First-principles data

CdSb₂O₆ in P312
functional: r²SCAN
bulk modulus B: 150 GPa